Simulation summary

compound & system & theory & remark & bond dissociation energy at 0 K [eV] \\
\hline
gas-phase dissociation SiF2(NMe2) → SiF(NMe2) + F & - & B2GP-PLYP-D3(BJ)//ωB97X-D3(BJ) & not checked against measurements & 4.48 \\
the gas-phase dissociation IrCp(C4H6) → Ir(C4H6) + Cp & ligand: butadiene & PBE0-D3(BJ)//ωB97X-D3(BJ) & not checked against measurements & 5.45 \\
gas-phase dissociation Co(allyl)(CO)3 → Co(CO)3 + allyl & - & r2SCAN-D4//ωB97X-D3(BJ) & not checked against measurements; the double hybrid and the other functionals disagree & 2.40 \\
gas-phase bond fission of GaCl2(PH3) yielding GaCl(PH3) + Cl & - & r2SCAN-D4//ωB97X-D3(BJ) & not checked against measurements & 2.60 \\
Rh(SiH3) + CO dissociation channel of the isolated Rh(SiH3)(CO) molecule & - & r2SCAN-D4//ωB97X-D3(BJ) & not checked against measurements & 2.53 \\
Ir(CO)2 + CO dissociation channel of the isolated Ir(CO)3 molecule & - & ωB97M-V//ωB97X-D3(BJ) & not checked against measurements & 1.20 \\
gas-phase dissociation InMe(dmae) → InMe + dmae & dmae: 2-dimethylaminoethoxo & r2SCAN-D4//ωB97X-D3(BJ) & not checked against measurements & 2.25 \\
gas-phase bond fission of NiHCl yielding NiH + Cl & - & r2SCAN-D4//ωB97X-D3(BJ) & not checked against measurements & 3.70 \\